Formula, Space group, Case, Method, Remark, Result
Pt4Rh3Mo, I4/mmm, -, PET-OMat-S (machine-learned potential), -, frequency of the lowest Γ-point optical mode (negative values denote imaginary frequencies) 90.68 cm⁻¹
Pd3Al5, Pmmm, -, PBEsol, -, frequency of the lowest Γ-point optical mode (negative values denote imaginary frequencies) 53.32 cm⁻¹
HgNa2Br4, Cmmm, -, PBEsol, -, frequency of the lowest Γ-point optical mode (negative values denote imaginary frequencies) 45.21 cm⁻¹
ZnCd5S4Te2, P3m1, -, PET-MAD-S 1.6+D3(BJ) (machine-learned potential), -, frequency of the lowest Γ-point optical mode (negative values denote imaginary frequencies) 18.93 cm⁻¹
PtCrTi2, Ama2, -, MACE-MPA-0 (machine-learned potential), not the ground state, frequency of the lowest Γ-point optical mode (negative values denote imaginary frequencies) 86.17 cm⁻¹
InSbSeTe2, R3m, -, rev-vdW-DF2, -, frequency of the lowest Γ-point optical mode (negative values denote imaginary frequencies) 39.41 cm⁻¹
NbCo6Mo, P4/mmm, -, SevenNet-l3i5 (machine-learned potential), -, frequency of the lowest Γ-point optical mode (negative values denote imaginary frequencies) 29.54 cm⁻¹
Sr2PtPdPb4, Amm2, -, PET-MAD-S 1.6 (machine-learned potential), -, frequency of the lowest Γ-point optical mode (negative values denote imaginary frequencies) 38.88 cm⁻¹
LiBaSeF, P4/nmm, -, PBEsol, -, "frequency of the lowest Γ-point optical mode (negative values denote imaginary frequencies) 80.06 cm⁻¹; orientationally averaged electronic relative permittivity ε_r,∞ 4.291; zero-frequency electronic refractive index (directional average) 2.071; double refraction (n_e − n_o) -0.117"
Ni6CrSb, P4/mmm, -, PBEsol, -, frequency of the lowest Γ-point optical mode (negative values denote imaginary frequencies) 119.2 cm⁻¹
AlPd2Hf, P63/mmc, -, PET-OMAD-S (machine-learned potential), -, frequency of the lowest Γ-point optical mode (negative values denote imaginary frequencies) 82.87 cm⁻¹
Ni2CoAlC, P4/mmm, -, PET-OMat-S (machine-learned potential), -, frequency of the lowest Γ-point optical mode (negative values denote imaginary frequencies) 99.26 cm⁻¹
ordered Cd0.75Hg0.25S0.5Te0.5, Pmm2, -, r²SCAN, -, frequency of the lowest Γ-point optical mode (negative values denote imaginary frequencies) 15.86 cm⁻¹
TiZrSi, I4/mmm, -, PBEsol, -, frequency of the lowest Γ-point optical mode (negative values denote imaginary frequencies) 139.8 cm⁻¹
GaMn2Re, Fm-3m, -, BEEF-vdW, -, frequency of the lowest Γ-point optical mode (negative values denote imaginary frequencies) 109.5 cm⁻¹
ZnGeN2, R3m, -, PET-OMAD-S (machine-learned potential), -, frequency of the lowest Γ-point optical mode (negative values denote imaginary frequencies) 119.7 cm⁻¹
NbBi2LiO6, R3, -, PBEsol, -, "frequency of the lowest Γ-point optical mode (negative values denote imaginary frequencies) 86.42 cm⁻¹; orientationally averaged electronic relative permittivity ε_r,∞ 6.141; zero-frequency electronic refractive index (directional average) 2.478; double refraction (n_e − n_o) -0.128"
CoIrMnGe, F-43m, -, HSE06, -, frequency of the lowest Γ-point optical mode (negative values denote imaginary frequencies) 177.0 cm⁻¹
LaSb, P4/mmm, on the lattice of PuSb, PBEsol, -, frequency of the lowest Γ-point optical mode (negative values denote imaginary frequencies) 114.2 cm⁻¹
ordered GeS0.4Se0.6, I4/mmm, -, PET-MAD-S 1.6 (machine-learned potential), -, frequency of the lowest Γ-point optical mode (negative values denote imaginary frequencies) -142.3 cm⁻¹
ordered In0.5Al0.5P0.5As0.5, Pmn21, -, r²SCAN, -, frequency of the lowest Γ-point optical mode (negative values denote imaginary frequencies) 66.70 cm⁻¹
SmCsO2, R-3m, -, MACE-MPA-0 (machine-learned potential), -, frequency of the lowest Γ-point optical mode (negative values denote imaginary frequencies) 40.16 cm⁻¹
SnIn5AsP2Te, P1, -, MACE-MPA-0 (machine-learned potential), -, frequency of the lowest Γ-point optical mode (negative values denote imaginary frequencies) 52.37 cm⁻¹
Ag2ZnSnS3Te, Cm, -, MACE-MPA-0 (machine-learned potential), -, frequency of the lowest Γ-point optical mode (negative values denote imaginary frequencies) 40.29 cm⁻¹
C11H12FIN4O3, P1, at 2 GPa, rVV10, -, frequency of the lowest Γ-point optical mode (negative values denote imaginary frequencies) 50.02 cm⁻¹
C10H10Cl2CdN6O2, P-1, at 1 GPa, rVV10, -, frequency of the lowest Γ-point optical mode (negative values denote imaginary frequencies) 26.38 cm⁻¹
NiCoRuV, Pmmm, -, PBEsol, -, frequency of the lowest Γ-point optical mode (negative values denote imaginary frequencies) 170.2 cm⁻¹
Ag2MgSiTe4, I-42m, -, N12, -, frequency of the lowest Γ-point optical mode (negative values denote imaginary frequencies) 36.14 cm⁻¹
NbPd3Zn2, P4/mmm, -, PET-OMat-S (machine-learned potential), -, frequency of the lowest Γ-point optical mode (negative values denote imaginary frequencies) 79.67 cm⁻¹
MoTa3O8, I4/mmm, -, SevenNet-l3i5 (machine-learned potential), -, frequency of the lowest Γ-point optical mode (negative values denote imaginary frequencies) -214.2 cm⁻¹
C20H14N2S6, P21/c, at 3 GPa, HSE06+D3(BJ), -, frequency of the lowest Γ-point optical mode (negative values denote imaginary frequencies) 43.85 cm⁻¹
Sn3Ga2Cd2, P-1, -, PBEsol, -, frequency of the lowest Γ-point optical mode (negative values denote imaginary frequencies) 32.55 cm⁻¹